DFT results

When disorder due to antisite defects in PdSi (Pnma) (long-range order parameter S = 0.75, with 1 fully ordered and 0 fully disordered) is calculated with DFT-PBEsol (remark: a cell changed shape, which a film might not allow), the density is 7.57 g/cm³ and the volume change from the perfect crystal with as many sites (uncertain by 0.5 points or more) is 1.5 %. We ran rev-vdW-DF2 on Al<sub>2</sub>Br<sub>6</sub> (solid) (molecular crystal, space group P21/c, Z = 2 in the primitive cell) and found that its density is 3.414 g/cm³, its lattice constant along the unique axis is 6.920 Å and its lowest optical phonon wavenumber at Γ is 28 cm-1. When tetragonal (P42/nmc) Hf0.5Zr0.5O2 with Ca on 3.12% of the cation sites and compensating vacancies on 1.56% of the O sites (clamped to the polar phase's (001) plane at -3% biaxial strain, in its own lowest orientation, one quasi-random Zr16Hf15CaO63 cell) is calculated with r2SCAN+rVV10, the density is 8.257 g/cm³ and the effective polar phonon frequency is 217 cm-1. We ran DFT-PBEsol on W<sub>45</sub>N<sub>30</sub>O<sub>25</sub> with an amorphous structure (prepared by the melt-quenching technique) (remark: not fully relaxed; a learned potential made the glass) and found that its density is 11.9 g/cm³. When disorder due to antisite defects in Al<sub>3</sub>Sc (Pm-3m) (long-range order parameter S = 0.74, with 1 fully ordered and 0 fully disordered) is calculated with DFT-PBEsol, the density is 3.01 g/cm³ and the volume change from the perfect crystal with as many sites (uncertain by 0.5 points or more) is 2.4 %. We ran DFT-PBEsol on CuAl with an amorphous structure (prepared by the melt-quenching technique) (remark: a learned potential made the glass) and found that its density is 5.51 g/cm³ and its volume change from the C2/m crystal with as many atoms (uncertain by 0.5 points or more) is 0.1 %. We ran r2SCAN+rVV10 on monoclinic P21/c ZrO<sub>2</sub> doped with 25% Ti on the cation sites (zero stress, one Zr<sub>24</sub>Ti<sub>8</sub>O<sub>64</sub> special quasirandom structure (SQS)) and found that its density is 5.531 g/cm³ and its effective polar phonon frequency is 326 cm-1. We ran r2SCAN+rVV10 on monoclinic P21/c Hf<sub>0.5</sub>Zr<sub>0.5</sub>O<sub>2</sub> with 3.12% cation-site Ba doping and 1.56% of O sites vacant for charge compensation (ε<sub>xx</sub> = ε<sub>yy</sub> = +1% referred to the polar phase's (001) plane, this phase's own lowest-energy orientation, one SQS realization, Zr<sub>16</sub>Hf<sub>15</sub>BaO<sub>63</sub>) and found that its density is 7.816 g/cm³ and its effective polar phonon frequency is 330 cm-1. We ran r2SCAN+rVV10 on P21/c ZrO<sub>2</sub> (ε<sub>xx</sub> = ε<sub>yy</sub> = 0% referred to the polar phase's (011) plane, this phase's own lowest-energy orientation) and found that its density is 5.619 g/cm³ and its effective polar phonon frequency is 300 cm-1. We ran r2SCAN+rVV10 on m-HfO<sub>2</sub> (space group P21/c) with substitutional Sc at 3.12% of cation sites and F at 1.56% of anion sites (zero stress, one Hf<sub>31</sub>ScO<sub>63</sub>F special quasirandom structure (SQS)) and found that its density is 10.003 g/cm³ and its effective polar phonon frequency is 347 cm-1. When wurtzite GaN with Ca on 8.33% of the cation sites and Ge on 8.33% of the cation sites (stress-free, one quasi-random Ga40Ca4Ge4N48 cell) is calculated with r2SCAN+rVV10, the density is 5.767 g/cm³, the effective polar phonon frequency (perpendicular to c) is 530 cm-1 and the effective polar phonon frequency (along c) is 508 cm-1. When polar orthorhombic (Pca21) ZrO2 with Ba on 3.12% of the cation sites and compensating vacancies on 1.56% of the O sites ((111) film at +2% biaxial strain, one quasi-random Zr31BaO63 cell) is calculated with r2SCAN+rVV10, the density is 5.893 g/cm³ and the effective polar phonon frequency is 279 cm-1.